Within r2SCAN+rVV10, tin replacing bismuth in monoclinic BiSbTe₃ in P2/m, no. 10 (alloy with ordered site occupancies) is found to have a Bader charge of the Sn atom (defect charge -1) of 0.67 e.

A top Sn atom (originally bonded to 5 O and 1 F) carrying 2 acnac (the surface has 2 F fewer; acnac = 4-iminopent-2-en-2-olate) on fluorinated rutile SnO₂(110) (9.3 F/nm²) (periodic surface cell, 1.29 nm² in area) was studied in r2SCAN+rVV10 (remark: a state may be metastable; crowded by its periodic images; sensitive to the slab's thickness), where its Bader charge of the Sn atom equals 2.50 e, its total Bader charge of the ligands equals -0.86 e, its outward displacement of the Sn atom equals 1.77 Å, its length of the Sn atom's shortest bond to the surface equals 2.06 Å and its number of the Sn atom's remaining bonds to the surface equals 3.

Within r2SCAN+rVV10, a neutral Sn atom on Al's site in adsorbate-free AlAs(110) (slab model with a 1.36 nm² lateral cell) is found to have a Bader charge of the Sn atom (in the top atomic layer) of 0.65 e, a Bader charge of the Sn atom (in the second atomic layer) of 0.78 e, a Bader charge of the Sn atom (in the third atomic layer) of 0.82 e, a Bader charge of the Sn atom (in the fourth atomic layer) of 0.84 e and a Bader charge of the Sn atom (in the sixth atomic layer) of 0.83 e.

Within r2SCAN+rVV10, tin replacing selenium in triclinic ordered GeSe₀.₂₅S₀.₇₅ in P1̄, no. 2 (alloy with ordered site occupancies) (remark: this charge state isn't settled) is found to have a Bader charge of the Sn atom (defect charge +4) of 0.79 e, a Bader charge of the Sn atom (defect charge +1) of 0.38 e, a Bader charge of the Sn atom (defect charge 0) of 0.28 e and a Bader charge of the Sn atom (defect charge -2) of 0.02 e.